PBEsol on r2SCAN geometries predicts that Ag impurity in molybdenum monophosphide (P-6m2) (rich limits set by the pure elements or spontaneous vacancies, ignoring other compounds) (remark: the same calculation in r2SCAN missed its lab check) has an equilibrium activation energy of diffusion by P vacancies, from its most stable site (Mo-rich) of 3.42 eV and an equilibrium activation energy of diffusion by P vacancies, from its most stable site (P-rich) of 7.19 eV.